DFT results

At the DFT-LDA level, InAlAsBi (P2221, no. 17) shows a cell volume per atom of 29 Å3/atom.
According to r2SCAN meta-GGA, nickel(II) stannate (NiSnO3) (R-3, no. 148) has a cell volume per atom of 11 Å3/atom.
According to HSE06 hybrid DFT, MgCdZn (Imma, no. 74) has a cell volume per atom of 20 Å3/atom.
According to vdW-DF2, NaSnSb (R3m, no. 160) (remark: doubtful: it relaxed to a cell whose proportions differ from the given one's by over 8%) has a cell volume per atom of 36 Å3/atom.
At the DFT (PBEsol) level, WRu2Ni (P4/mmm, no. 123) shows a cell volume per atom of 13 Å3/atom.
At the HSE06 hybrid DFT level, Pd2CuZn (P-1, no. 2) shows a cell volume per atom of 14 Å3/atom.
At the HSE06 hybrid DFT level, PtCu3 (Pm-3m, no. 221) (under biaxial strain of +1.2% in the (001) plane) shows a cell volume per atom of 13 Å3/atom.
At the MS-B86bl level, hafnium zirconate (HfZrO4) (I-4m2, no. 119) (under 10 GPa) shows a cell volume per atom of 14 Å3/atom.
At the DFT-LDA level, AuIn2Sn2Sb (R-3m, no. 166) shows a cell volume per atom of 24 Å3/atom.
At the HSE06 hybrid DFT level, Ba2RuBO6 (Fm-3m, no. 225) (remark: not the ground state) shows a cell volume per atom of 11 Å3/atom.
At the DFT (PBEsol) level, Ga5N2AsSb2 (R3m, no. 160) shows a cell volume per atom of 20 Å3/atom.
At the MACE-MPA-0 (machine-learned potential) level, ScZn3InO6 (R3m, no. 160) (under 8 GPa) shows a cell volume per atom of 12 Å3/atom.